r2SCAN run on amorphous InGaZnO4 generated with a cooling rate of 3 K/ps, O atom (bonded to 1 In, 1 Ga and 1 Zn; 2.73 Å from the defect) at an O vacancy (charge +2; the missing O was bonded to 1 In, 1 Ga and 2 Zn; nearest metals Zn at 1.8 Å, Zn at 1.8 Å, Ga at 2.7 Å, In at 3.0 Å and Zn at 3.0 Å) (remark: such values missed their lab check; a learned potential made the glass; includes a lasting rearrangement of the glass; the sign means little, as η is near 1) finished: C_Q(¹⁷O) = -4.74 MHz, quadrupolar asymmetry parameter η_Q = 0.91
r²SCAN+rVV10 run on non-crystalline SiO2 with 4.1 surface OH groups per square nanometer, reaction O-H* + SiH3(NiPr2) → O-SiH2(NiPr2)* + H2 (SiH3(NiPr2) = (diisopropylamino)silane), 1.45 nm² supercell (remark: not checked against measurements; one patch of a glass that a learned potential made; the slab has a lower form) finished: reaction energy including product desorption, relative to the separated reactants = -1.54 eV, reaction energy between isolated reactants and isolated products, surface annealed = -1.64 eV
r²SCAN ΔSCF on r²SCAN+rVV10 geometries run on Ru(0001) with a quarter monolayer of atomic oxygen adsorbed at hcp hollows in a (2×2) arrangement, N atom (in C2H6N; bonded to 2 C, and to 2 Ru of the surface) of the adsorbed product of the step Hf(NMe2)4 → Hf(NMe2)3* + NMe2*, at a coverage of 0.99/nm² (remark: its lab check passed, but had no case like this; the product may have lower forms) finished: nitrogen 1s electron binding energy below the Fermi level after calibration against a single experimental peak = 398.55 eV